Within hybrid DFT (HSE06), intermetallic FeMnCo2Pd8 (P-31m, No. 162) is found to have a calculated bandgap of 0.00 eV.

Within r²SCAN+SOC, V2MoGe2 (vanadium molybdenum germanide) (P4/mbm, No. 127) (+1% biaxial strain parallel to (110)) is found to have a calculated bandgap of 0.00 eV.

MgAl2GeO6 (P-3m1) was studied in r²SCANh, where its calculated bandgap equals 1.51 eV.

Bi2ClS4Y (C2/m, No. 12) was studied in SCAN, where its calculated bandgap equals 1.96 eV.

K2Au2ZrTe4 (potassium gold zirconium telluride) (P2, No. 3) (ordering with C222 symmetry, 50% of pairs unlike) was studied in B1WC, where its calculated bandgap equals 1.45 eV.

Within GW (G0W0 from r²SCAN), C14H12F4Br2N2 (P21/c, No. 14) is found to have a calculated bandgap of 6.11 eV.

Within optB88-vdW, As2La8S3Sb3 (C2/m, No. 12) (uniaxial strain ∥ [001]: -1%) is found to have a calculated bandgap of 0.00 eV.

K3TaSeTe3 (Cm) (Cm order with 50% unlike pairs) was studied in hybrid DFT (HSE06), where its calculated bandgap equals 2.05 eV.

Within DFT (r2SCAN), BaPbAl4S8 (barium lead aluminum sulfide) (P422, No. 89) (+3% biaxial strain parallel to (100)) is found to have a calculated bandgap of 3.40 eV.

PtCuF4 (platinum copper fluoride) (Immm, No. 71) (uniaxial strain ∥ [100]: +3%) was studied in hybrid DFT (HSE06), where its calculated bandgap equals 0.00 eV.

Within N12-SX, CsOsBr6 (cesium osmium bromide) (R-3m, No. 166) (pressure: 1 GPa) is found to have a calculated bandgap of 1.08 eV.

Within HSE12, intermetallic CuAg4 (Immm, No. 71) is found to have a calculated bandgap of 0.00 eV.

Within hybrid DFT (HSE06), Pb3S2Se (C2/c) is found to have a calculated bandgap of 0.74 eV.

RbCuWO4 (I-4) (+3% biaxial strain in the (001) plane) was studied in DFT (PBEsol), where its calculated bandgap equals 1.56 eV.

Within TM, strontium metavanadate (P-31m, No. 162) is found to have a calculated bandgap of 1.74 eV.

Mg3Cu2Cd2P4 (magnesium copper cadmium phosphide) (P-3m1, No. 164) (fixed Mg3Cu2Zn2P4 cell) was studied in hybrid DFT (HSE06), where its calculated bandgap equals 0.00 eV.